Simulation summary

## monoclinic zirconium dioxide, indium at the zirconium position (In_Zr), charge -1
PBEsol results
minimum indium–oxygen separation r_min: 2.10 Å
bond-stretching force constant k between In and its nearest O neighbor: 6.7 eV/Å²
distance between In and its 2nd closest neighboring O atom: 2.13 Å
In–O stretching force constant for the 2nd nearest O atom: 5.5 eV/Å²
3rd shortest In–O interatomic distance: 2.18 Å
In–O stretching force constant for the 3rd nearest O atom: 3.9 eV/Å²

## YMoC2 (Pnma), r2SCAN structure, axes b < a < c
LAK + Boltzmann transport with a constant relaxation time results
remark: the same calculation in r2SCAN missed its lab check on Hall coefficients for a constant mean free path; the mean Hall coefficient's sign depends on the scattering that is assumed
weak-field ordinary Hall coefficient at 295 K with the magnetic field along the a axis: 4.17 ×10⁻¹⁰ m³/C
ordinary low-field Hall coefficient RH for B ∥ b at 295 K (negative for electrons): -2.79 ×10⁻¹⁰ m³/C
normal Hall coefficient at 295 K in a weak magnetic field parallel to c (negative for n-type conduction): 6.54 ×10⁻¹⁰ m³/C
directional mean of the ordinary Hall coefficient for ωcτ ≪ 1 at 295 K (RH < 0 for electrons): 2.64 ×10⁻¹⁰ m³/C

## silylated SiO2 (α-cristobalite, (101) face) with 2.4 –OSi(CH₃)₃ and 2.4 residual OH per nm², Ru atom (in O4Ru; bonded to 4 O) of reacted RuO4 (turned into CH3O4Ru (with CH3 from the slab, on Si)), coverage 0.61 per nm²
r²SCAN ΔSCF on r²SCAN+rVV10 geometries results
remark: its lab check passed, but had no case like this; one of several forms of this termination; its calibration, in a metal, may not carry over; other products may be lower; less sure, as electrons probably drifted into a level that the hole pulls down; functionals disagree widely; less sure for a transition metal in a compound
Ru 3d5/2 binding energy (referenced to the vacuum level of the adsorbate-free surface, calibrated to one measured line): 290.90 eV

## unimolecular decomposition of the free In(SiCl3)Cl2 cation to Cl + In(SiCl3)Cl⁺
ωB97M-V//ωB97X-D3(BJ) results
remark: not checked against measurements
D(0 K): 1.27 eV

## a single Cu adatom on one layer of pseudomorphic Ag on Mo(110)
RPBE results
remark: the same calculation in r2SCAN+rVV10 missed its lab check on metal adatoms; the clean slab's structure differs between functionals; the added element's arrangement is assumed
energy of adsorption from the free atom (negative for stable adsorption): -2.159 eV

## La3MgBi5 (P6_3/mcm), r2SCAN structure
r²SCAN + SOC + Boltzmann transport with a constant mean free path results
remark: not checked against measurements; without dispersion, so weakly bound layers or chains may lie too far apart
orbital contribution to the transverse MR ratio (3-axis avg., B·λ = 100 T·nm): 6.3 %
orbital contribution to the transverse MR ratio (3-axis avg., B·λ = 1000 T·nm): 150 %
longitudinal orbital MR (three-axis average, field × mean free path = 100 T nm): 2.8 %
longitudinal orbital MR (three-axis average, field × mean free path = 1000 T nm): 30 %

## gaseous RhOCl2, name: dichlorooxorhodium
B2GP-PLYP-D3(BJ)//ωB97X-D3(BJ) results
remark: not checked against measurements
vertical ionization energy: 10.53 eV
EA (adiabatic): 3.35 eV

## gaseous Sn(allyl)Cl2, name: (allyl)dichlorotin
ωB97M-V//ωB97X-D3(BJ) results
remark: not checked against measurements
EA (adiabatic): 3.23 eV

## reaction Ti(N(CH3)2)2Cl* → Ti(N(CH3)2)Cl* + N(CH3)2* on Al-terminated Al3Ti(110)
r²SCAN+rVV10//rev-vdW-DF2 results
remark: this method puts whole depositions too far uphill; may include the slab's own magnetism; the program warned about an electronic state
reaction energy E_rxn, non-interacting separate adsorbates: -0.03 eV

## Si (Fd-3m), cleavage through a sheet of N on Si sites in the (111) plane, 1.95 N per nm² or 1 per 4 primitive cells of the plane, neutral cell, cut between atomic planes 2.36 Å apart
r2SCAN results
remark: not checked against measurements; may depend on the slab's thickness; less certain, as the guest may lift the face's reconstruction
E_seg per N atom (bulk → relaxed cleavage surface, negative values weaken cohesion): -1.41 eV
relative change in relaxed cleavage energy compared with the pristine crystal: -14.6 %
relaxed work of separation W_sep (both surfaces combined): 2.59 J m⁻²

## CH2C(O)CHC(CH)O on Rh(111) with 6.0 preadsorbed O atoms per nm², 1.01 nm² cell
r²SCAN+rVV10//rev-vdW-DF2 results
remark: the same calculation in rev-vdW-DF2 missed its lab check on clean surfaces; the slab's lower magnetic state isn't used
E_f [CH4(g)/H2O(g)/H2(g) reference]: 7.10 eV
coverage-induced change in adsorption energy from the clean surface (positive if weaker): 1.07 eV

## gaseous BH2Me, name: methylborane
binary-encounter-Bethe (BEB) theory on Hartree-Fock orbitals with an ωB97M-V threshold results
remark: not checked against measurements
total EI cross section (100 eV): 5.47 Å²
total EI cross section (200 eV): 4.24 Å²
total EI cross section (500 eV): 2.44 Å²
total EI cross section (1000 eV): 1.47 Å²

## amorphous In-Ga-Zn oxide (In:Ga:Zn = 1:3:2), O atom (bonded to 2 Ga and 1 Zn; 2.72 Å from the defect) at interstitial H (charge +1; as a hydroxyl; nearest metals Ga at 2.3 Å, Zn at 2.4 Å, Zn at 2.7 Å, Zn at 2.7 Å and Ga at 3.2 Å)
HSE06 on r²SCAN geometries results
remark: such values missed their lab check; a learned potential made the glass
¹⁷O quadrupolar coupling constant C_Q: 3.65 MHz

## the gas-phase dissociative electron attachment e⁻ + SnMe3(SiMe3) → SnMe3⁻ + SiMe3
PBE0-D3(BJ)//ωB97X-D3(BJ) results
remark: not checked against measurements
thermochemical onset at 0 K: 1.39 eV

## gas-phase dissociation Zr(NMe2)2(OH)2 → Zr(NMe2)2(OH) + OH
B2GP-PLYP-D3(BJ)//ωB97X-D3(BJ) results
remark: not checked against measurements
bond dissociation energy D_0: 5.45 eV

## an intermediate of the gas-phase ligand exchange Sc(MeCp)3 + AlH3 → ScH(MeCp)2 + AlH2(MeCp), singlet, with both the old and the new bonds
PW6B95-D3(BJ)//ωB97X-D3(BJ) results
remark: not checked against measurements
H − H(separated reactants) at 298 K: -130.5 kJ mol⁻¹

## amorphous SiO2 capped with amorphous Al2O3, Al atom (bonded to 5 O at 1.70 to 2.14 Å; 0.1 Å into the amorphous Al2O3 from the interface) in a stack
r²SCAN ΔSCF on HSE06 geometries results
remark: atoms' shifts narrowly missed their lab check; one small model of the interface; the frozen core made Al's shifts 12% off in test molecules
Al 2p XPS peak shift towards higher binding energy from the average position inside the amorphous Al2O3: 0.36 eV

## nickel monoaluminide (Pm-3m), vacancy-mediated silicon diffusion, on Al's site, paired with a vacancy of Al
PBEsol on r²SCAN geometries results
remark: the same calculation in r2SCAN missed its lab check; an upper bound
activation energy for diffusion with a frozen-in vacancy concentration: 1.83 eV

## Si–Si bond oxidation by HO2⁻ in water at a SiF2-Si edge site of the H-capped Si10 cage cluster modeling Si(100), 3 further explicit waters, etchant at 1 mol/L, multistep oxidation
PBE0-D3(BJ)/SMD//B3LYP-D4 results
remark: this method missed its lab check; the change with temperature is unreliable; rough, as its top isn't a saddle
per-bond log10 TST rate (rate in s⁻¹) for 1 M etchant at T = 80 °C: 6.0

## polar o-phase (Pca21) HfO2 (011) film with 8 layers of metal ions and vacuum on both sides, polar axis c, with 1 × (3 O replaced by 2 N) on each face per 37 Å² cell
r²SCAN+rVV10 results
remark: not checked against measurements
average bond length d_avg in cation layer 7 counted from the face on the positive side of the polarization: 2.144 Å
average bond length d_avg in cation layer 8 counted from the face on the positive side of the polarization: 2.053 Å

## MgSiO3 (amorphous), reaction Si-O + NH3 → Si-NH2 + H-O of one molecule with one Si-O bond, mean over 3 typical bonds
PBE0-D3(BJ) on r²SCAN+rVV10 geometries results
remark: barely checked against measurements; a learned potential made the glass; probably about 0.2 eV too low, to judge by coupled cluster on molecules; the search is unsure in glasses with a metal; at some sites the attacked bond doesn't fully break; includes the molecule's move from another atom, where it may react more easily
activation energy relative to the molecule's lowest-energy state next to the bond: 2.34 eV

## free-standing Hf0.5Zr0.5O2 slab (parent phase: tetragonal P42/nmc, orientation: (101), cation layers: 3), indexed on a 3.6 × 3.6 × 5.2 Å cell, Hf and Zr in alternate planes, with 4 H2O taken up on each face per 45 Å² cell
r²SCAN+rVV10 results
remark: not checked against measurements
bulk energy difference ΔE, parent phase minus monoclinic (P21/c) phase: 94.9 meV per cation

## cadmoselite (cadmium selenide), aluminum at the cadmium position (Al_Cd)
r²SCAN+rVV10 with HSE06 band edges + a hydrogenic model with r²SCAN's band mass results
remark: spin-orbit coupling matters here, and is left out; this method missed its lab check
(+/0) level relative to the valence band maximum: 1.57 eV
(+/0) level's depth below the conduction band minimum: 0.02 eV

## In4AsP3 (P-43m), interstitial zinc atom (Zn_i), an ordered alloy, with the pure elements as reservoirs
HSE06 results
remark: a lower state may be missing; not checked against measurements
formation energy with the Fermi level at midgap: 1.07 eV
preferred defect charge q with the electron chemical potential at mid-gap: 2 e
formation energy E_f of the defect with charge +2 for a Fermi level at the top of the valence band: -0.07 eV

## the gas-phase protolysis Si(CH3)3(N(CH3)2) + CH3OH → Si(CH3)2(N(CH3)2)(OCH3) + CH4
transition-state theory with Eckart tunneling on ωB97M-V//ωB97X-D3(BJ) results
remark: this method missed its lab check on rates
log10 of the per-collision reaction probability at 100 °C in the high-pressure limit: -30.3
log10 of the per-collision reaction probability at 200 °C in the high-pressure limit: -25.3
log10 of the per-collision reaction probability at 300 °C in the high-pressure limit: -21.9
log10 of the per-collision reaction probability at 400 °C in the high-pressure limit: -19.5

## a-InGaZnO (In:Ga:Zn = 5:1:3), O atom (bonded to 3 In and 1 Zn; 3.40 Å from the defect) at an O vacancy (charge +2; the missing O was bonded to 3 In; nearest metals In at 2.3 Å, In at 2.6 Å, In at 2.6 Å, Zn at 2.9 Å and In at 2.9 Å)
r2SCAN results
remark: not checked against measurements; a learned potential made the glass; without the cell's charged background, about 0.2 eV higher per unit of positive charge; with the core hole its sign may differ
O 1s binding energy shift in the initial-state approximation, relative to the O mean in the pristine film: 0.05 eV
initial-state O 1s core-level binding energy shift relative to the same atom in the defect-free structure: 0.08 eV

## aqueous cleavage of the B-O bond of [B(OH)F2-OSiH3]⁻ (a cluster model of borosilicate glass) by water (helped by H3PO4), 3 further explicit waters, etchant at 1 mol/L, dissociative path
ωB97M-V/SMD//B3LYP-D4 results
remark: this method missed its lab check; the change with temperature is unreliable
overall free-energy barrier ΔG‡ (80 °C, largest climb from the reactants or any earlier minimum): 79.9 kJ mol⁻¹
per-bond log10 TST rate (rate in s⁻¹) for 1 M etchant at T = 80 °C: 1.1
overall free-energy barrier ΔG‡ (160 °C, largest climb from the reactants or any earlier minimum): 95.2 kJ mol⁻¹
per-bond log10 TST rate (rate in s⁻¹) for 1 M etchant at T = 160 °C: 1.5

## the gas-phase reaction SiBr(CH3)3 → Si(CH3)3 + Br
a collision-limit estimate on CCSD(T)//PBE0-D3(BJ) with Lindemann falloff results
remark: not checked against measurements
log10(k_max / s⁻¹) at 300 °C in 100 Pa N2, with k_max an upper bound on the rate constant: -21.3

## O_Al in RhAl(110) (Al/Rh-terminated, site depth 4.3 Å), O relaxes off the site
rev-vdW-DF2 results
Δz of O from the topmost clean-surface atoms (positive outward): -3.30 Å
O displacement from the ideal lattice site: 1.43 Å
closest oxygen–aluminum contact distance: 1.80 Å
closest oxygen–rhodium contact distance: 2.15 Å
AIM atomic charge q_O: -1.17 e
maximum host-atom displacement: 0.23 Å

## stack of SiO2 on Si0.75Ge0.25(001) strained to Si, interface 1
HSE06 results
remark: one small model of the interface; the alloy is an ordered stand-in; this method missed its lab check
valence band offset, E_VBM(Si0.75Ge0.25) − E_VBM(a-SiO2): 3.75 eV
conduction-band discontinuity ΔEc, amorphous SiO2 minus Si0.75Ge0.25: 2.81 eV

## a-InGaZnO4, In atom (bonded to 5 O; to 6 O without the defect; 3.30 Å from the defect) at interstitial H (charge -1; as a hydroxyl; nearest metals Ga at 2.5 Å, In at 2.7 Å, In at 2.9 Å, In at 2.9 Å and Zn at 3.0 Å)
r2SCAN results
remark: not checked against measurements; a learned potential made the glass; it may ionize in a larger cell; metals trap two of the electrons, and in HSE06 such forms are almost never as stable as charge +1; includes a lasting rearrangement of the glass; without the cell's charged background, about 0.2 eV higher per unit of positive charge; with the core hole its sign may differ
In 1s binding energy shift in the initial-state approximation, relative to the In mean in the pristine film: 0.28 eV
initial-state In 1s core-level binding energy shift relative to the same atom in the defect-free structure: 0.31 eV

## Ru(dmbd)(CO)3 adsorbed on Ru/Si-terminated CsCl-type RuSi(110) precovered with 1.2 dmbd per nm², 1.7 nm² cell, dmbd: 2,3-dimethylbutadiene
rev-vdW-DF2 results
d_max(Ru-C) within the adsorbate: 2.23 Å
longest C-C bond length in the adsorbate: 1.50 Å
C–O bond length in the adsorbate: 1.16 Å